{"compound": "NbVBr6", "space_group": "P-31m", "method": "HSE06+D3(BJ)", "highest spin magnetic moment among all atomic sites [Bohr magnetons]": 2.505}
{"compound": "Bi5InBa2", "space_group": "No. 107", "system": "uniaxial [110] strain of -3.6%, laterally clamped", "method": "hybrid DFT (HSE06)", "mean density of states in a window of roughly ±0.2 eV centred on EF [states/eV per atom]": 0.539, "E(ε) − E(0) [meV atom⁻¹]": 5.861, "σ_uniaxial (tensile > 0) [GPa]": -1.630}
{"compound": "Cr7S8", "space_group": "No. 12", "system": "cell parameters taken from Cr7Se8", "method": "hybrid DFT (HSE06)", "theoretical bandgap energy [eV]": 0.0}
{"compound": "SnZr3TaO10", "space_group": "No. 160", "method": "SCAN+rVV10", "remark": "doubtful: it includes the strain energy of another functional's geometry", "formation energy per atom [eV per atom]": -3.2}
{"compound": "In4N2AsSb", "space_group": "No. 25", "method": "DFT (PBEsol)", "mean density of states in a window of roughly ±0.2 eV centred on EF [states/eV per atom]": 0.242}
{"compound": "AlIrF6", "space_group": "No. 148", "method": "LC-ωPBE", "volume [Å³ per atom]": 12}
{"compound": "Ti3HfSi4", "space_group": "No. 47", "method": "SCAN", "mean density of states in a window of roughly ±0.2 eV centred on EF [states/eV per atom]": 0.517}
{"compound": "InAl5P6", "space_group": "C222", "system": "-0.75% biaxial strain in the (001) plane", "method": "DFT-LDA", "hole effective mass (harmonic mean over directions) [mₑ]": 0.332}
{"compound": "SNF3", "space_group": "No. 62", "system": "under an applied pressure of 4 GPa", "method": "DD-PBE0", "theoretical min. direct gap [eV]": 9.092}
{"compound": "Ga3ZnTi2", "space_group": "No. 65", "system": "uniaxial strain ε = -0.5% along [100]", "method": "DFT (PBEsol)", "mean density of states in a window of roughly ±0.2 eV centred on EF [states/eV per atom]": 0.440, "E(ε) − E(0) [meV atom⁻¹]": 0.206, "σ_uniaxial (tensile > 0) [GPa]": -0.873}
{"compound": "Fe2C", "space_group": "No. 140", "system": "under an applied pressure of 12 GPa", "method": "DFT (PBEsol)", "volume [Å³ per atom]": 8}
{"compound": "MoWLu2", "space_group": "No. 99", "system": "ε_biax = -1% in the (100) plane", "method": "DFT (PBEsol)", "volume [Å³ per atom]": 20}
{"compound": "V7NbC8", "space_group": "No. 156", "method": "PET-OMat-S (machine-learned potential)", "formation energy per atom [eV per atom]": 0.0}
{"compound": "CdPt2Mo", "space_group": "No. 123", "method": "DFT-LDA", "formation energy per atom [eV per atom]": -0.4}
{"compound": "Al2NiMn", "space_group": "No. 123", "method": "r2SCAN+rVV10", "formation energy per atom [eV per atom]": -0.5}
{"compound": "MoTi2Ge6", "space_group": "No. 21", "method": "PET-OMAD-S (machine-learned potential)", "formation energy per atom [eV per atom]": -0.4}
{"compound": "Al3MoTi2", "space_group": "No. 65", "method": "mBEEF", "mean density of states in a window of roughly ±0.2 eV centred on EF [states/eV per atom]": 0.679}
{"compound": "Ru4FeAl3", "space_group": "P4/mmm", "system": "-1.5% uniaxial strain along [001]", "method": "PET-OMat-S (machine-learned potential)", "E(ε) − E(0) [meV atom⁻¹]": 1.824, "σ_uniaxial (tensile > 0) [GPa]": -2.956}
{"compound": "VTiMnTe4", "space_group": "No. 8", "method": "hybrid DFT (HSE06)", "remark": "not the ground state; doubtful", "net magnetic moment μ [μB per atom]": 0.9}
{"compound": "NiAg2Mn2O6", "space_group": "R3", "method": "r2SCAN+rVV10", "highest spin magnetic moment among all atomic sites [Bohr magnetons]": 2.838}
{"compound": "Sn2Se3", "space_group": "No. 148", "method": "rVV10", "mean density of states in a window of roughly ±0.2 eV centred on EF [states/eV per atom]": 0.319}
{"compound": "CrPd9Au2", "space_group": "I4/mmm", "system": "I4/mmm order with 67% unlike pairs", "method": "MACE-MPA-0 (machine-learned potential)", "G_VRH [GPa]": 50.30, "E_VRH [GPa]": 135.1, "frequency of the highest optical mode at Γ in the computed cell [1/cm]": 203.1, "total energy with respect to the P4/mmm-ordered phase [meV atom⁻¹]": 10.67, "Poisson's ratio (Hill)": 0.343, "speed of sound (longitudinal, polycrystalline) [km/s]": 4.139}
{"compound": "CuAlBr4", "space_group": "I-4", "method": "DFT (r2SCAN)", "formation energy per atom [eV per atom]": -1.1}
{"compound": "FeNi3", "space_group": "No. 194", "method": "hybrid DFT (HSE06)", "mean density of states in a window of roughly ±0.2 eV centred on EF [states/eV per atom]": 0.295, "degree of spin polarisation around EF [%]": -13.86, "highest spin magnetic moment among all atomic sites [Bohr magnetons]": 3.462, "experiment": "FeNi3 (Cu3Au type, Pm-3m): ordered moment = 2.99 μB (for Fe, ordered state)"}